Computed values

| Crystal | Space group | System | Functional | Remark | Result |
|---|---|---|---|---|---|
| zinc-blende GaSb | F-43m | Cl on Sb's site | HSE06 hybrid DFT | - | distance from the Cl atom to its nearest neighbour, Ga (charge -2) 2.44 Å; displacement of the Cl atom from the lattice site (charge -2) 1.54 Å |
| pristine Mo(110) | - | reaction MoCp2H2 → C10H11Mo* + H* (by C-H scission; MoCp2H2 = bis(cyclopentadienyl)dihydridomolybdenum) at a full inhibitor layer of acetic acid (bound by AcOH → C2H3O* + O* + ½ H2; 3.9 per nm²), less one molecule per cell,, 1.54 nm² periodic slab model | optB88-vdW//r2SCAN+rVV10 | not checked against measurements; a spectator ligand has slipped on or left its metal; no path to this product was searched; the inhibitors move aside, over an unknown barrier | reaction energy (from the separated reactants to the adsorbed products) -1.24 eV |
| Ta-doped β-Ga2O3 (C2/m, 4.17% of Ga sites substituted, 1.6×10²¹ cm⁻³) | - | uncharged dopants in a regular array, each next to 6 oxygen atoms, r2SCAN lattice as before doping, SOC ignored | LAK on r2SCAN geometries | not checked against measurements | share of the conduction band edge on Ta 21 %; spin splitting of the conduction band edge (minority minus majority) 0.141 eV |
| hafnon (HfSiO4) | - | Si-on-Hf antisite defect, charge -2, atom: O with 2 Si at 1.63 to 1.91 Å and 1 Hf at 2.22 Å, 1.9 Å from the defect | HSE06 ΔSCF on r2SCAN geometries | such values missed their lab check | core-level O 1s binding-energy shift (relative to the perfect crystal) -0.61 eV |
| clean tungsten (110) surface | - | ordered monolayer of the thiol C6H5F9S (R-SH → RS* + ½ H2, R = 1H,1H,2H,2H-perfluorohexyl) | r2SCAN+rVV10 on rev-vdW-DF2 geometries | not checked against measurements; a small difference, which magnifies errors | reaction energy per added molecule (on going from 2.36 to 2.83 per nm², negative if favourable) -2.7 eV; reaction energy per added molecule (on going from 2.83 to 3.54 per nm², negative if favourable) -2.9 eV |
| substitutional Co on Si sites at the CoSi(001)/TiN(111) interface (B20 CoSi, Ti-terminated TiN) | - | substituting on the most compressed Si site, one antisite atom per 1.15 nm², matched at 6:15 surface cells, rotated by 0°, TiN strained by 1.5% and -2.4% | r2SCAN meta-GGA | not checked against measurements; an idealized interface, with no sites tried inside the TiN; the host has moments that may be an artifact; the interface was relaxed in a higher electronic state | segregation energy from a substitutional site in bulk CoSi (negative if bound) -0.06 eV |
| gas-phase reaction Al(dmap)Cl2 → Al(CH3)Cl2 + CH3N(CH3)CH2CHO | - | dmap: 1-dimethylamino-2-propoxide | r2SCAN-D4//PBE0-D3(BJ) | the same calculation in ωB97M-V missed its lab check on main-group barriers; the saddle lies below the separated products | activation enthalpy at 298 K (one step) 268.1 kJ/mol |
| amorphous mixed oxide of indium, gallium and zinc in the atomic proportions 3:2:1 | - | O atom (bonded to 3 In; 2.91 Å from the defect) at an O vacancy (charge +2; the missing O was bonded to 2 In and 1 Ga; nearest metals In at 2.2 Å, Ga at 2.3 Å, In at 2.6 Å, In at 3.0 Å and Ga at 3.4 Å) | LAK on r2SCAN geometries | such values missed their lab check; a learned potential made the glass | quadrupole coupling C_Q of ¹⁷O 4.19 MHz |
| bare, unpassivated NiSi(010) (space group No. 62, Pnma setting, b shortest) | - | C atom (in CH3; bonded to 3 H, and to Si of the surface) of reacted AlMe3 (split into C2H6Al (on Ni and Si) and CH3 (on Si)), adsorbed at an areal density of 0.89/nm² | r2SCAN on r2SCAN+rVV10 geometries | the thin slab distorts; the surface is metastable, as it has a lower form; other products may be lower | Bader charge of C (ground state) -0.73 e; Bader charge of C (with the core hole, counting its charge) -1.41 e; adsorbate's gain of Bader electrons with the core hole (which overstates the charge transfer) 0.46 |
| vacant O site with NH introduced, near the interface of amorphous HfO2 on amorphous In2O3 | - | at a depth of 2.0 Å in amorphous HfO2 from interface 1 | HISS | one site in one model; a metastable level in HSE06; the passivant doesn't stay bonded at the defect; the same calculation in HSE06 missed its lab check | transition level above valence band of amorphous In2O3 (+1/0) 1.88 eV |
| ZnO (wurtzite), Cd content 41.7% of cation sites | - | 0 GPa, one Zn28Cd20O48 quasirandom supercell, spatially uniform +P to −P switching through P6_3/mmc | r2SCAN meta-GGA | not checked against measurements | switching barrier 85.0 meV per formula unit; energy of the reversed state relative to the start, with the dopants left in place -1.2 meV per formula unit; spontaneous polarization (half the charge switched along c) 75.6 μC/cm² |
| gaseous Si(CH2SiMe3)F3⁺ | - | doublet, cation of: trifluoro(trimethylsilylmethyl)silane | ωB97X-D3(BJ) | - | largest F-Si-F angle (at the central atom) 110 degrees |